Simulation summary

- InB3P4 (Cm, No. 8): r2SCAN formation energy -0.11 eV per atom
- LaScN2 (R3m), on the lattice of YScN2: r2SCAN average nearest-neighbor distance 2.327 Å, average nearest-neighbor distance at the 6-coordinate La site 2.467 Å
- Au2ZnCl4 (I-4, No. 82): PBEsol hole conductivity effective mass (directional harmonic mean) 1.482 m_0, highest Γ-point phonon frequency of the simulation cell 275.9 cm⁻¹
- BiSbSe3 (P21/m, No. 11): r²SCAN+D3(BJ)-ATM atomic volume 29.8 Å³ per atom
- ScInGa2N4 (R-3m, No. 166), +1.2% isotropic strain within the (0001) plane: PET-OMAD-S (machine-learned potential) elastic strain energy 4.364 meV atom⁻¹, average in-plane normal stress (+ tensile, − compressive) 5.349 GPa
- CoNi3Cu2 (P3m1, No. 156): MACE-MPA-0 (machine-learned potential) formation energy 0.00 eV per atom
- BeTe (P42/mnm, No. 136): r²SCAN+D4 atomic volume 23.5 Å³ per atom
- TaVCo2Sb2 (P-4m2, No. 115): optB86b-vdW atomic volume 17.0 Å³ per atom